With HISS, we obtain for V_In–2H complex near the interface of a-HfO2 on a-In2O3 (z = 0.8 Å into amorphous In2O3, with z = 0 at interface 1) (remark: one site in one model; shallow levels aren't counted; includes a wider rearrangement of the stack) an equilibrium charge state for EF = E_VBM of a-In2O3 of 4 e and an equilibrium defect charge in the n-type limit, EF = EC of amorphous In2O3 of -1 e.